DFT results

PET-MAD-S 1.6 (machine-learned potential) predicts that TaNbCN (P-6m2) (2 + 2 superlattice) has a volume of 11 Å³/atom.